Relaxed structures from a DFT study of Sc on Ga's site at the threading screw (c-type) dislocation in GaN (P63mc)

They can include metastable forms and reference structures, such as a clean host or a free molecule. Learned potentials proposed many of the starting structures, and made any amorphous part.

The defect in the dipole's cell (Ga335N336Sc), relaxed in r2SCAN:
672
Lattice="17.5781 -19.2567 2.5678 20.6375 19.2567 -2.5087 0 0 10.3674" pbc="T T T"
N 15.385 13.301 -1.391
N 16.97 10.533 -1.339
N 23.314 10.563 -1.303
N 24.898 13.328 -1.291
N 20.141 10.553 -1.242
N 18.55 13.314 -1.187
N 21.725 13.324 -1.159
N 23.297 16.093 -0.988
Ga 13.75 8.699 -0.92
Ga 26.522 8.728 -0.888
N 20.126 16.084 -0.941
Ga 15.349 11.449 -0.803
Ga 15.344 5.949 -0.66
Ga 24.921 5.989 -0.678
Ga 16.942 8.701 -0.684
Ga 23.329 8.728 -0.667
Ga 24.927 11.476 -0.732
Ga 20.136 8.717 -0.598
Ga 18.538 11.46 -0.618
Ga 21.733 11.47 -0.596
Ga 16.942 14.214 -0.572
Ga 18.541 5.962 -0.509
Ga 21.732 5.978 -0.512
Ga 20.131 14.213 -0.456
Ga 23.324 14.221 -0.507
N 4.251 3.241 -0.25
Ga 16.952 3.213 -0.328
Ga 20.142 3.225 -0.278
Ga 23.323 3.244 -0.343
Ga 18.53 16.96 -0.232
Ga 21.711 16.965 -0.22
Ga 12.198 0.461 0.019
Ga 15.384 0.467 -0.009
Ga 18.567 0.47 0.004
Ga 21.737 0.483 0.014
Ga 24.879 0.515 -0.007
N 32.811 3.21 0.007
N 7.496 3.229 0.058
N 9.264 0.388 0.234
Ga 2.635 2.289 0.233
Ga 23.384 -2.263 0.383
Ga 5.829 2.286 0.353
Ga 34.465 2.269 0.39
N 28.274 -3.17 0.481
Ga 13.825 -2.284 0.48
N 9.052 5.949 0.501
N 31.229 5.963 0.475
Ga 26.574 -2.239 0.62
Ga 31.254 2.24 0.65
N 29.581 3.206 0.644
N 10.619 8.702 0.693
N 29.657 8.729 0.735
Ga 24.98 -5.018 0.782
N 8.949 -3.147 0.775
N 10.74 3.213 0.807
N 7.431 -5.926 0.919
Ga 12.243 -5.023 0.907
Ga 10.634 -2.244 0.937
Ga 9.051 2.384 0.871
Ga 7.394 5.031 0.872
Ga 32.871 5.016 0.852
N 28.066 5.963 0.929
N 12.222 5.944 0.97
N 13.793 8.697 1.036
Ga 10.65 -7.771 1.14
Ga 26.566 -7.784 1.079
Ga 8.985 7.777 1.148
N 26.487 8.73 1.067
N 15.394 11.438 1.149
Ga 28.155 -4.998 1.182
N 24.901 11.496 1.223
N 5.816 -3.165 1.316
N 31.433 -3.136 1.262
N 26.493 3.175 1.339
Ga 29.713 5.018 1.312
N 15.372 5.92 1.297
N 24.903 5.956 1.277
N 16.965 8.686 1.269
N 23.314 8.721 1.287
N 18.555 11.466 1.336
Ga 29.742 -7.786 1.44
Ga 9.064 -4.985 1.362
N 13.8 3.137 1.436
Ga 10.583 5.023 1.389
N 18.552 5.932 1.445
N 21.73 5.948 1.442
N 20.139 8.707 1.356
N 21.727 11.48 1.357
N 16.982 14.231 1.382
N 23.311 14.252 1.447
Ga 7.479 -7.771 1.497
N 34.534 -3.162 1.532
Ga 12.163 7.786 1.534
Ga 28.116 7.801 1.544
N 20.141 14.238 1.498
Ga 29.756 -2.187 1.58
N 16.971 3.165 1.629
N 23.331 3.184 1.614
Ga 13.757 10.536 1.643
Ga 31.344 -5.033 1.714
N 7.164 -0.372 1.663
N 28.251 0.36 1.723
N 20.152 3.179 1.678
Ga 26.524 10.565 1.715
N 18.555 16.997 1.721
N 21.718 17.003 1.734
Ga 5.878 -5.032 1.785
N 4.166 -0.391 1.807
Ga 28.126 2.298 1.841
Ga 26.529 5.057 1.814
Ga 15.347 7.782 1.837
Ga 24.931 7.811 1.847
Ga 15.381 13.251 1.838
Ga 7.399 -2.253 1.889
N 1.027 -0.409 1.858
N 32.888 -0.361 1.881
N 36.073 -0.408 1.929
N 15.413 0.394 1.947
Ga 13.751 5.027 1.866
Ga 16.953 10.524 1.891
Ga 23.335 10.56 1.927
Ga 24.931 13.317 1.937
N 12.251 0.29 1.974
N 18.587 0.418 1.96
N 21.773 0.425 1.971
N 24.976 0.415 1.957
Ga 18.545 7.79 1.996
Ga 21.738 7.805 2
Ga 20.141 10.547 1.988
Ga 18.545 13.288 2.043
N 29.543 -0.272 2.065
Ga 12.23 2.219 2.052
Ga 16.949 5.041 2.096
Ga 23.337 5.06 2.083
Ga 21.736 13.302 2.071
Ga 4.253 -2.28 2.189
Ga 32.932 -2.275 2.196
N 2.621 2.352 2.189
Ga 20.145 5.051 2.162
Ga 23.326 16.057 2.239
N 15.403 -16.023 2.309
N 18.613 -16.021 2.253
N 17.015 -2.337 2.277
N 20.206 -2.326 2.26
N 23.41 -2.322 2.341
Ga 8.806 0.343 2.308
Ga 15.38 2.288 2.316
Ga 24.938 2.315 2.282
N 5.806 2.379 2.303
N 34.449 2.351 2.349
Ga 20.134 16.043 2.286
N 13.836 -2.362 2.432
Ga 18.563 2.3 2.396
Ga 21.75 2.309 2.395
N 17.003 -13.287 2.503
N 20.213 -13.284 2.51
N 18.612 -5.071 2.483
N 21.81 -5.063 2.532
N 18.608 -10.548 2.605
N 17.01 -7.813 2.629
N 20.212 -7.807 2.615
N 15.418 -5.081 2.582
N 26.645 -2.34 2.595
Ga 2.604 0.462 2.592
Ga 5.719 0.474 2.585
N 31.234 2.429 2.639
N 13.79 -13.293 2.655
N 23.426 -13.29 2.69
N 15.402 -10.554 2.684
N 21.815 -10.546 2.683
N 25.008 -5.051 2.737
Ga 17.004 -0.453 2.698
Ga 20.181 -0.445 2.701
Ga 23.37 -0.431 2.73
Ga 34.492 0.452 2.697
Ga 37.661 0.455 2.672
Ga 31.373 0.551 2.697
Ga 17.019 -16.972 2.805
N 13.811 -7.817 2.794
N 23.412 -7.801 2.753
Ga 13.845 -0.46 2.751
Ga 26.577 -0.427 2.753
N 8.965 2.27 2.827
N 7.422 5.059 2.825
N 32.849 5.08 2.808
N 25.016 -10.552 2.915
N 12.199 -10.54 2.909
N 12.232 -5.092 2.859
N 10.679 -2.422 2.897
N 26.601 -7.8 3.034
Ga 18.614 -3.202 2.976
Ga 21.8 -3.19 3.012
Ga 4.204 3.212 2.976
Ga 15.42 -14.225 3.127
Ga 18.609 -14.22 3.06
Ga 21.794 -14.22 3.147
N 10.609 -7.772 3.097
N 28.201 -5.063 3.142
Ga 15.443 -3.211 3.065
Ga 10.718 -0.536 3.106
N 9.03 7.764 3.105
Ga 17.016 -11.471 3.237
Ga 20.202 -11.465 3.239
Ga 17.026 -5.962 3.202
Ga 20.207 -5.952 3.18
Ga 24.996 -3.168 3.184
Ga 32.877 3.201 3.229
Ga 15.429 -8.721 3.341
Ga 18.613 -8.713 3.255
Ga 21.796 -8.707 3.321
Ga 23.389 -5.943 3.308
N 9.011 -4.992 3.323
Ga 7.378 3.178 3.27
N 29.633 5.034 3.273
Ga 13.827 -11.472 3.388
Ga 23.384 -11.468 3.401
N 29.785 -7.8 3.397
Ga 13.853 -5.975 3.382
Ga 12.302 -3.241 3.363
N 10.627 4.97 3.351
Ga 24.973 -8.713 3.536
N 7.434 -7.755 3.455
N 29.917 -2.474 3.519
N 12.204 7.751 3.492
N 28.069 7.796 3.501
Ga 12.239 -8.707 3.569
Ga 26.556 -5.952 3.602
N 13.791 10.528 3.6
Ga 10.651 -11.47 3.681
Ga 10.655 -5.935 3.725
N 31.417 -5.092 3.654
N 5.846 -4.981 3.743
Ga 28.181 -3.236 3.712
Ga 8.979 5.923 3.725
Ga 31.29 5.945 3.701
N 26.489 10.564 3.671
N 7.431 -2.172 3.847
N 27.953 2.261 3.795
N 13.796 4.985 3.824
N 26.461 5.046 3.769
N 15.378 7.763 3.793
N 24.896 7.804 3.801
N 16.97 10.531 3.843
N 15.394 13.293 3.782
Ga 9.064 -8.697 3.9
Ga 28.149 -8.716 3.864
Ga 29.629 3.214 3.881
N 18.555 7.778 3.949
Ga 10.57 8.695 3.92
N 20.14 10.553 3.941
N 23.314 10.563 3.88
N 24.898 13.328 3.893
Ga 29.743 -5.973 4.032
Ga 9.081 -3.166 3.98
N 12.242 2.176 3.997
Ga 10.566 3.137 3.999
N 23.305 5.04 4.036
N 21.726 7.795 3.953
Ga 29.703 8.719 3.962
N 18.548 13.314 3.999
N 21.724 13.324 4.025
Ga 7.479 -5.931 4.146
N 32.997 -2.257 4.135
N 4.258 -2.233 4.145
Ga 29.73 -0.684 4.145
N 16.967 5.012 4.05
N 20.14 5.027 4.115
N 24.871 2.284 4.233
Ga 12.154 5.93 4.197
Ga 28.107 5.973 4.158
N 20.121 16.085 4.242
N 23.296 16.093 4.196
N 15.383 2.246 4.27
N 18.558 2.265 4.35
N 21.726 2.276 4.348
Ga 13.75 8.697 4.264
Ga 26.522 8.728 4.295
Ga 31.397 -3.301 4.407
Ga 15.349 11.45 4.382
Ga 5.898 -3.177 4.541
N 2.647 0.502 4.544
N 5.85 0.535 4.517
Ga 15.344 5.949 4.524
Ga 24.92 5.989 4.506
Ga 16.943 8.7 4.499
Ga 23.329 8.728 4.516
Ga 24.927 11.476 4.452
N 31.315 0.418 4.648
N 34.502 0.489 4.649
N 37.676 0.494 4.626
Ga 26.5 3.26 4.566
Ga 20.136 8.717 4.586
Ga 18.537 11.459 4.565
Ga 21.732 11.47 4.588
Ga 16.935 14.208 4.616
N 13.776 -0.509 4.707
N 16.976 -0.491 4.653
N 20.156 -0.482 4.655
N 23.31 -0.478 4.682
N 26.396 -0.478 4.712
Ga 13.743 3.199 4.659
Ga 18.541 5.962 4.674
Ga 21.732 5.979 4.671
Ga 20.13 14.213 4.728
Ga 23.324 14.221 4.676
N 17.009 -16.915 4.762
Ga 34.534 -3.228 4.757
Ga 23.321 3.245 4.84
N 18.597 -3.227 4.931
Ga 7.507 -0.404 4.902
Ga 27.998 0.523 4.922
N 4.25 3.24 4.933
Ga 16.952 3.213 4.856
Ga 20.141 3.225 4.906
N 18.605 -14.174 5.015
N 15.392 -3.233 5.021
N 21.799 -3.223 4.968
Ga 4.259 -0.449 5.041
Ga 18.524 16.958 4.954
Ga 21.709 16.965 4.963
N 15.407 -14.177 5.082
N 21.802 -14.167 5.1
N 20.21 -5.964 5.134
N 25.005 -3.219 5.144
Ga 1.06 -0.46 5.086
Ga 32.9 -0.493 5.091
N 10.465 -0.406 5.086
N 17.006 -11.441 5.191
N 20.208 -11.438 5.192
N 18.609 -8.703 5.208
N 17.004 -5.968 5.156
Ga 36.09 -0.472 5.155
Ga 12.197 0.461 5.203
Ga 15.383 0.467 5.175
Ga 18.565 0.471 5.188
Ga 21.734 0.484 5.198
Ga 24.874 0.517 5.176
N 7.495 3.228 5.242
N 32.81 3.211 5.191
N 13.804 -11.443 5.342
N 15.404 -8.706 5.295
N 21.813 -8.705 5.275
N 13.796 -5.964 5.339
N 23.415 -5.964 5.265
N 12.167 -3.207 5.326
N 23.41 -11.45 5.355
N 9.264 0.387 5.417
Ga 2.634 2.288 5.417
Ga 15.421 -16.056 5.536
Ga 18.604 -16.049 5.481
N 12.199 -8.703 5.526
N 25.013 -8.72 5.492
Ga 17.005 -2.284 5.506
Ga 20.19 -2.279 5.487
Ga 5.828 2.285 5.537
N 10.608 -11.464 5.638
N 26.612 -5.96 5.561
Ga 23.373 -2.264 5.564
Ga 34.462 2.264 5.573
Ga 17.014 -13.301 5.733
Ga 20.195 -13.295 5.739
N 10.591 -5.936 5.685
Ga 18.609 -5.035 5.713
N 28.222 -3.175 5.666
Ga 13.824 -2.284 5.664
N 9.05 5.944 5.684
N 31.23 5.963 5.659
Ga 18.607 -10.544 5.835
N 28.193 -8.732 5.822
Ga 20.203 -7.788 5.845
Ga 15.425 -5.039 5.813
Ga 21.794 -5.029 5.761
Ga 26.541 -2.236 5.797
Ga 31.253 2.237 5.833
N 29.582 3.206 5.828
Ga 13.833 -13.301 5.882
Ga 23.377 -13.303 5.917
Ga 15.424 -10.547 5.913
Ga 21.792 -10.543 5.912
N 9.021 -8.7 5.857
Ga 17.017 -7.792 5.859
N 10.614 8.692 5.876
N 29.657 8.729 5.918
Ga 13.832 -7.792 6.024
Ga 23.387 -7.787 5.982
N 29.777 -5.963 5.983
Ga 24.973 -5.019 5.964
N 8.948 -3.147 5.959
N 10.739 3.211 5.99
Ga 32.871 5.016 6.036
Ga 24.977 -10.556 6.142
Ga 12.238 -10.546 6.137
N 7.431 -5.926 6.102
Ga 12.243 -5.023 6.09
Ga 10.634 -2.244 6.12
Ga 9.051 2.383 6.055
Ga 7.392 5.028 6.055
N 28.066 5.963 6.113
N 12.221 5.941 6.154
N 13.792 8.691 6.22
Ga 10.65 -7.771 6.324
Ga 26.563 -7.787 6.26
N 31.374 -3.169 6.349
Ga 8.981 7.771 6.332
N 26.487 8.731 6.251
N 15.399 11.419 6.335
Ga 28.139 -5.006 6.367
N 24.901 11.496 6.407
Ga 9.064 -4.985 6.546
N 5.816 -3.165 6.5
N 26.49 3.18 6.522
Ga 29.714 5.018 6.496
N 15.372 5.918 6.481
N 24.902 5.957 6.461
N 16.967 8.68 6.453
N 20.139 8.707 6.54
N 23.314 8.722 6.47
N 18.555 11.464 6.519
N 21.727 11.48 6.541
Ga 29.733 -7.8 6.626
N 13.8 3.136 6.62
Ga 10.582 5.021 6.573
N 18.553 5.93 6.629
N 21.729 5.948 6.626
N 16.971 14.227 6.572
N 23.311 14.252 6.631
Ga 7.479 -7.771 6.681
N 34.528 -3.17 6.712
Ga 29.701 -2.192 6.672
Ga 12.162 7.782 6.717
Ga 28.116 7.801 6.728
N 20.14 14.237 6.681
Ga 31.323 -5.063 6.842
N 7.163 -0.372 6.847
N 16.971 3.165 6.813
N 23.33 3.185 6.797
Ga 13.754 10.529 6.824
N 28.247 0.374 6.899
N 20.152 3.179 6.862
Ga 26.524 10.565 6.899
N 18.568 16.997 6.906
N 21.722 17.003 6.917
Ga 5.878 -5.032 6.968
N 1.025 -0.409 7.041
N 4.165 -0.391 6.991
Ga 28.123 2.305 7.024
Ga 13.751 5.026 7.05
Ga 26.528 5.059 6.998
Ga 15.347 7.779 7.021
Ga 24.93 7.812 7.031
Ga 15.369 13.232 7.017
Ga 7.398 -2.253 7.072
N 32.882 -0.364 7.057
N 36.069 -0.41 7.114
N 15.412 0.394 7.13
N 18.587 0.418 7.144
N 24.974 0.417 7.14
Ga 16.957 10.517 7.075
Ga 23.335 10.56 7.11
Ga 24.931 13.317 7.121
N 29.555 -0.245 7.194
N 12.25 0.289 7.158
N 21.771 0.426 7.155
Ga 12.229 2.218 7.236
Ga 18.547 7.787 7.18
Ga 21.739 7.805 7.184
Ga 20.142 10.547 7.172
Ga 18.543 13.287 7.226
Ga 32.917 -2.283 7.334
Ga 16.949 5.04 7.28
Ga 20.145 5.05 7.345
Ga 23.337 5.061 7.267
Ga 21.736 13.301 7.254
N 18.612 -16.022 7.436
Ga 4.252 -2.28 7.373
N 20.202 -2.325 7.444
N 2.621 2.352 7.373
Ga 23.328 16.057 7.423
N 15.4 -16.027 7.493
N 17.013 -2.337 7.46
N 23.396 -2.321 7.523
Ga 8.806 0.343 7.492
Ga 15.38 2.287 7.5
Ga 24.937 2.317 7.466
N 34.448 2.346 7.532
N 5.806 2.38 7.486
Ga 20.14 16.041 7.471
N 13.835 -2.362 7.616
Ga 18.562 2.3 7.58
Ga 21.75 2.309 7.579
N 17.002 -13.289 7.687
N 20.212 -13.285 7.694
N 18.61 -5.071 7.667
N 21.806 -5.063 7.715
N 13.789 -13.293 7.839
N 18.608 -10.549 7.789
N 17.009 -7.814 7.812
N 20.21 -7.808 7.799
N 15.417 -5.081 7.766
N 26.603 -2.336 7.772
Ga 2.603 0.462 7.775
Ga 5.718 0.474 7.769
N 31.236 2.431 7.828
N 23.425 -13.291 7.874
N 15.402 -10.554 7.867
N 21.814 -10.547 7.866
N 23.409 -7.803 7.937
N 24.999 -5.053 7.92
Ga 13.845 -0.46 7.935
Ga 17.004 -0.454 7.882
Ga 20.18 -0.445 7.885
Ga 23.368 -0.431 7.913
Ga 26.575 -0.424 7.94
Ga 34.487 0.445 7.883
Ga 37.659 0.454 7.856
Ga 31.377 0.554 7.879
Ga 17.018 -16.973 7.989
N 13.811 -7.817 7.978
N 12.231 -5.092 8.043
N 8.965 2.27 8.011
N 7.422 5.059 8.009
N 32.85 5.081 7.992
N 25.013 -10.555 8.098
N 12.199 -10.54 8.093
N 10.679 -2.422 8.08
Ga 18.608 -14.221 8.244
N 26.593 -7.807 8.216
Ga 15.442 -3.211 8.249
Ga 18.611 -3.202 8.16
Ga 21.793 -3.19 8.197
Ga 4.204 3.213 8.16
Ga 15.418 -14.227 8.311
Ga 21.793 -14.221 8.33
N 10.609 -7.773 8.281
N 28.179 -5.075 8.324
Ga 10.717 -0.536 8.289
N 9.031 7.766 8.29
Ga 17.016 -11.471 8.421
Ga 20.201 -11.466 8.423
Ga 18.612 -8.713 8.439
Ga 17.025 -5.962 8.386
Ga 20.204 -5.953 8.364
Ga 24.975 -3.169 8.371
Ga 32.879 3.202 8.413
Ga 15.429 -8.722 8.524
Ga 21.794 -8.709 8.505
Ga 23.383 -5.945 8.492
N 9.011 -4.992 8.507
Ga 12.302 -3.241 8.546
Ga 7.378 3.179 8.454
N 10.627 4.97 8.535
N 29.634 5.035 8.457
Ga 13.827 -11.472 8.571
Ga 23.382 -11.47 8.585
N 7.434 -7.755 8.638
N 29.768 -7.83 8.581
Ga 13.852 -5.975 8.566
N 29.802 -2.474 8.577
Ga 24.968 -8.717 8.719
N 12.204 7.752 8.676
N 28.069 7.796 8.684
Ga 12.239 -8.707 8.753
Ga 26.542 -5.963 8.787
N 31.402 -5.197 8.762
N 13.792 10.529 8.781
Ga 10.651 -11.469 8.864
Ga 10.655 -5.935 8.909
N 5.846 -4.981 8.927
Ga 28.117 -3.238 8.866
Ga 8.979 5.924 8.909
Ga 31.291 5.945 8.884
N 26.489 10.564 8.854
N 7.431 -2.172 9.031
N 27.955 2.261 8.979
N 13.796 4.985 9.008
N 26.461 5.046 8.953
N 15.377 7.764 8.977
N 24.896 7.804 8.985
Ga 9.064 -8.696 9.084
Ga 28.136 -8.73 9.051
Ga 29.631 3.213 9.063
N 18.555 7.778 9.133
N 21.726 7.795 9.137
Ga 10.572 8.699 9.105
Ga 29.703 8.719 9.145
Ga 29.728 -6.003 9.2
Ga 9.081 -3.166 9.163
N 12.242 2.176 9.181
Ga 10.566 3.137 9.183
N 16.967 5.012 9.234
N 23.305 5.04 9.22
Ga 7.479 -5.931 9.329
N 4.259 -2.232 9.328
N 33.042 -2.223 9.288
Ga 29.697 -0.695 9.255
N 20.14 5.027 9.299
Ga 28.107 5.973 9.342
N 24.873 2.283 9.418
Ga 12.154 5.931 9.381
N 15.383 2.246 9.453
N 18.558 2.265 9.534
N 21.727 2.275 9.533
Sc 31.335 -3.311 9.585
Ga 5.899 -3.177 9.724
N 2.648 0.503 9.728
N 5.851 0.535 9.701
Ga 26.503 3.258 9.75
N 16.977 -0.491 9.837
N 20.158 -0.483 9.839
N 31.305 0.392 9.829
N 34.507 0.499 9.837
N 37.679 0.495 9.81
Ga 13.743 3.199 9.843
N 17.008 -16.916 9.946
Ga 34.542 -3.219 9.94
N 13.777 -0.509 9.891
N 23.315 -0.479 9.866
N 26.405 -0.477 9.901
N 18.6 -3.227 10.115
Ga 7.508 -0.404 10.085
Ga 28.012 0.517 10.11
N 18.605 -14.174 10.198
N 15.393 -3.233 10.205
N 21.806 -3.222 10.154
Ga 4.26 -0.449 10.224
N 15.406 -14.179 10.266
N 21.802 -14.166 10.284
N 17.005 -5.968 10.34
N 20.212 -5.964 10.318
N 25.023 -3.216 10.334
Ga 1.061 -0.46 10.27
Ga 32.909 -0.491 10.276
Ga 36.092 -0.471 10.338
N 10.465 -0.406 10.27
N 17.006 -11.442 10.374
N 20.209 -11.438 10.376
N 18.61 -8.703 10.392
N 23.42 -5.963 10.449
N 13.805 -11.442 10.526
N 23.411 -11.449 10.539
N 15.405 -8.705 10.478
N 21.815 -8.704 10.459
N 13.796 -5.964 10.522
N 12.167 -3.207 10.51
Ga 15.42 -16.058 10.719
Ga 18.604 -16.049 10.664
N 12.199 -8.703 10.709
N 25.015 -8.718 10.677
N 26.621 -5.957 10.748
Ga 17.007 -2.284 10.689
Ga 20.194 -2.279 10.672
N 10.608 -11.464 10.821
Ga 17.013 -13.301 10.916
Ga 20.195 -13.295 10.923
N 10.591 -5.936 10.868
Ga 18.61 -5.035 10.897
Ga 21.797 -5.029 10.945
Ga 18.608 -10.544 11.019
N 9.021 -8.7 11.04
N 28.197 -8.727 11.01
Ga 17.018 -7.791 11.043
Ga 20.204 -7.787 11.029
Ga 15.425 -5.039 10.996
Ga 13.834 -13.3 11.065
Ga 23.377 -13.302 11.101
Ga 15.424 -10.547 11.097
Ga 21.793 -10.543 11.096
Ga 13.832 -7.792 11.208
Ga 23.389 -7.786 11.166
N 29.803 -5.942 11.168
Ga 24.978 -10.554 11.326
Ga 12.238 -10.546 11.32
